Pb2RbCsBr6 [I-42m], gap: HSE06, wavelength: 589, thickness: 500 / HSE06 (with PBE's spin-orbit coupling added) / calculated Eg^dir − Eg (with SOC): 0.00 eV